First-principles data

Task: estimate the DFT (r2SCAN) result for GaPt4Pd4 (I4/mmm).
Answer: colour CIELAB (L*) 86, colour CIELAB (a*) 1, colour CIELAB (b*) 4 and colour CIELAB (C*) 4

Q: What does DFT (r2SCAN) give for Pt3TiSc2 (Immm)?
A: The resistivity times mean free path along worst axis is 59.4 ×10⁻¹⁶ Ω m².

Task: estimate the DFT (r2SCAN) result for TaThLaN4 (I4mm).
Answer: field gradient Vzz (La) -14.2 ×10²¹ V/m², field gradient's asymmetry (La) 0.00, quadrupole coupling size (La) 70.9 MHz, highest NQR line (La) 15.2 MHz, field gradient Vzz (Th) -26.7 ×10²¹ V/m² and field gradient's asymmetry (Th) 0.00

Q: What does DFT (r2SCAN) give for the 193Ir Mössbauer spectrum of Al7Ir2Mg3 (C2/c)?
A: The isomer shift against Ir metal (Ir) is 0.47 mm/s.